- HfSe2 (P42/nmc), at 2 GPa: GGA-PBE mean atomic volume 23.4 Å³ per atom